| compound | symmetry | system | theory | remark | result |
|---|---|---|---|---|---|
| wurtzite AlN | P63mc | Na on Al's site, charge 0, spin 1, about Cs symmetry, nucleus: N with 3 Al at 1.88 to 1.91 Å and 1 Na at 2.21 Å, with the most spin, mean of 2 alike | PBEsol on HSE06 geometries | - | ¹⁴N isotropic hyperfine coupling constant 6.28 MHz; dipolar hyperfine coupling T of ¹⁴N (A∥ = A$_{iso}$ + 2T) 13.3 MHz; ¹⁴N NQCC 3.73 MHz; net spin within the atom's Voronoi cell 0.572 electrons |
| non-crystalline In–Ga–Zn oxide with [In]:[Ga]:[Zn] = 2:3:1 | - | Zn atom (bonded to 4 O; to 5 O without the defect; 2.75 Å from the defect) at interstitial H (charge +1; as a hydroxyl; nearest metals Ga at 2.5 Å, Ga at 2.6 Å, Ga at 2.6 Å, Zn at 2.7 Å and In at 2.8 Å) | r²SCAN | not checked against measurements; a learned potential made the glass; without the cell's charged background, about 0.2 eV higher per unit of positive charge; with the core hole its sign may differ | initial-state Zn 1s core-level binding energy shift relative to the Zn average in the defect-free film 0.01 eV; initial-state chemical shift of the Zn 1s XPS binding energy from the same atom's defect-free value 0.36 eV |
| β-Si$_{3}$N$_{4}$(0001) with respective NH$_{2}$ and NH surface densities of 6.0 and 6.0 nm⁻² | - | reaction N-H* + SnMe(NMe2)3 → N-SnMe(NMe2)2* + HNMe2 (first ligand exchange), cell area 1.50 nm² | RPBE//r²SCAN+rVV10 | not checked against measurements | binding energy of the reactant to the surface (negative if bound) 0.34 eV; overall reaction energy ΔE (isolated reactants → isolated products) 0.23 eV; reaction energy from separated reactants to separated products at the most favorable site found 0.09 eV; pre-desorption reaction energy E$_{rxn}$ (vs. separated reactants) 0.37 eV; energy of desorption of the volatile reaction product -0.14 eV |
| cubic BN (F-43m) with C on 6.25% of the N sites (5.3×10²¹ cm⁻³) | - | periodic array of neutral dopants, at the undoped r2SCAN lattice, no spin-orbit coupling | TASK on r²SCAN geometries | the same calculation in HSE06 missed its lab check | hole optical mass from rigid-band filling of the pure host to the same carrier concentration 0.723 m0; ħω_p (unscreened, undoped host in the RBA, equal hole density) 3.18 eV |